According to r2SCAN+D3(BJ), a neutral Hf vacancy in Hf2ZrSe6 (C2/m) (27-atom cell) (remark: doubtful: the moment doesn't fit the electron count, so bands are partly filled on this k-mesh) has a net spin moment of the cell of 1.778 μB and a largest spin moment on one atom of 0.246 μB. At the PBE+D3(BJ) level, S substituting for Br in InOBr (Pmmn) (doped with 25% sulfur) shows a net spin moment of the cell of 1 μB and a largest spin moment on one atom of 0.446 μB. According to PBEsol, N substituting for O (site 2 of 2) in BaZrO3 (Cmmm) (+0.8% equibiaxial strain parallel to (110), N doping level 8.33%) has a net spin moment of the cell of 1 μB and a largest spin moment on one atom of 0.616 μB. According to PBE, B substituting for Si (site 1 of 2) in GeSi2N4 (P21/m) (1 of 8 replaced) (remark: doubtful: the moment doesn't fit the electron count, so bands are partly filled on this k-mesh) has a net spin moment of the cell of 0.729 μB and a largest spin moment on one atom of 0.243 μB. At the PBE level, a neutral N monovacancy (site 4 of 4) in Ge3Si3N8 (C2) (28-atom supercell) shows a net spin moment of the cell of 1 μB and a largest spin moment on one atom of 0.218 μB. At the LDA level, Sr substituting for Na (14-fold site) in NaLiC2 (C2) (1 of 6 replaced) (remark: doubtful: a missing or small moment may come from starting with too little spin, or none) shows a net spin moment of the cell of 0.000 μB and a largest spin moment on one atom of 0.000 μB. According to PBEsol+D3(BJ), a neutral Al monovacancy in zinc-blende AlAs (F-43m) (32-atom supercell) (remark: doubtful: the moment doesn't fit the electron count, so bands are partly filled on this k-mesh) has a net spin moment of the cell of 1.667 μB and a largest spin moment on one atom of 0.308 μB. At the PBEsol level, a neutral Si vacancy in β-Si3N4 (P63/m) (42-atom cell) (remark: doubtful: the moment doesn't fit the electron count, so bands are partly filled on this k-mesh) shows a net spin moment of the cell of 3.692 μB and a largest spin moment on one atom of 0.686 μB. At the PBE level, Fe substituting for Mo in WMoS2Se2 (P-6m2) (1 in 4) shows a net spin moment of the cell of 2.063 μB and a largest spin moment on one atom of 2.024 μB. According to r2SCAN+rVV10, a neutral Zr monovacancy (site 2 of 3) in ZrSiC2 (P3m1) (36-atom supercell) (remark: doubtful) has a net spin moment of the cell of 0.483 μB and a largest spin moment on one atom of 0.080 μB. At the r2SCAN level, Zr substituting for Sc (site 2 of 2) in Sc2GaAlO6 (R3) (1 of 8 replaced) shows a net spin moment of the cell of 0.926 μB and a largest spin moment on one atom of 0.245 μB. According to HSE06, O substituting for N (next to 1 Al, 2 Ga and 1 Sc) in ScGaAl2N4 (Pm) (12.5% oxygen, +1.6% biaxial epitaxial strain on (001), i.e. {10-10} referred to the hexagonal parent cell) (remark: doubtful) has a net spin moment of the cell of 0.183 μB and a largest spin moment on one atom of 0.031 μB.